Computed values

DFT (PBEsol) run on Mg3BAsO3 in P63/mmc finished: lowest q = 0 optical phonon frequency ν_opt (minus sign if imaginary) = -252.9 cm⁻¹
hybrid DFT (HSE06) run on tetragonal W2C in I4/mcm finished: lowest q = 0 optical phonon frequency ν_opt (minus sign if imaginary) = 106.8 cm⁻¹
DFT (r2SCAN) run on cubic Sr3AsBr3 in Pm-3m, lattice fixed to that of Sr3SbBr3 finished: lowest q = 0 optical phonon frequency ν_opt (minus sign if imaginary) = 40.70 cm⁻¹
DFT (r2SCAN) run on trigonal TiMoSi2C4 in P3m1, at a pressure of 16 GPa finished: lowest q = 0 optical phonon frequency ν_opt (minus sign if imaginary) = 102.5 cm⁻¹
DFT (PBEsol) run on ScVO4 in P2/c, at 6 GPa finished: lowest q = 0 optical phonon frequency ν_opt (minus sign if imaginary) = 151.4 cm⁻¹, average electronic part of the relative permittivity = 6.812, static refractive index n(0) averaged over directions = 2.610
DFT (r2SCAN) run on rhombohedral ordered Ge2.5Si0.5N4 in R-3m finished: lowest q = 0 optical phonon frequency ν_opt (minus sign if imaginary) = 156.4 cm⁻¹, direction-averaged lattice contribution to the thermal conductivity at 300 K = 50.27 W/m·K, κ_L perpendicular to c at 300 K = 49.91 W/m·K, mean κ_lat of the monoisotopic crystal at T = 300 K = 53.64 W/m·K
DFT (PBEsol) run on monoclinic CaZrTi2O7 in C2 finished: lowest q = 0 optical phonon frequency ν_opt (minus sign if imaginary) = 88.98 cm⁻¹, average electronic part of the relative permittivity = 4.442, static refractive index n(0) averaged over directions = 2.108
DFT (PBEsol) run on cubic NaMoTl2F6 in Fm-3m finished: lowest q = 0 optical phonon frequency ν_opt (minus sign if imaginary) = -36.16 cm⁻¹
PET-OMAD-S (machine-learned potential) run on Mo2C in P-31m finished: lowest q = 0 optical phonon frequency ν_opt (minus sign if imaginary) = 144.3 cm⁻¹
DFT (PBEsol) run on PdZnIn4 in P4/mmm finished: lowest q = 0 optical phonon frequency ν_opt (minus sign if imaginary) = 72.54 cm⁻¹, ρ_ph(300 K) in the ab plane = 7.813 μΩ·cm, phonon-limited electrical resistivity ρ_c at 300 K = 8.268 μΩ·cm, λ_ep = 0.368, electron mean free path at 300 K = 14.70 nm
PET-OMat-S (machine-learned potential) run on monoclinic NaHS in P21/m, lattice fixed to that of NaHSe finished: lowest q = 0 optical phonon frequency ν_opt (minus sign if imaginary) = 69.40 cm⁻¹
DFT (r2SCAN) run on tetragonal Ba3Ti2Se6 in I4/mmm, lattice fixed to that of Ba3Ti2S6 finished: lowest q = 0 optical phonon frequency ν_opt (minus sign if imaginary) = 40.57 cm⁻¹
rVV10 run on rhombohedral TaS2 in R-3m, ε_[1-100] = -0.8%, uniaxial finished: lowest q = 0 optical phonon frequency ν_opt (minus sign if imaginary) = 205.3 cm⁻¹
DFT (r2SCAN) run on Sr2CaO3 in P-3m1 finished: lowest q = 0 optical phonon frequency ν_opt (minus sign if imaginary) = 101.0 cm⁻¹, direction-averaged lattice contribution to the thermal conductivity at 300 K = 8.157 W/m·K, κ_L perpendicular to c at 300 K = 8.269 W/m·K, lattice thermal conductivity κ_L along c at 300 K = 7.932 W/m·K, mean κ_lat of the monoisotopic crystal at T = 300 K = 8.190 W/m·K
DFT (r2SCAN) run on Cu2ZnPbSe4 in I-4, at 2 GPa finished: lowest q = 0 optical phonon frequency ν_opt (minus sign if imaginary) = 55.20 cm⁻¹
DFT (PBEsol) run on full-Heusler TiCo2Ga, +4.5% biaxial strain parallel to (001) finished: lowest q = 0 optical phonon frequency ν_opt (minus sign if imaginary) = 184.1 cm⁻¹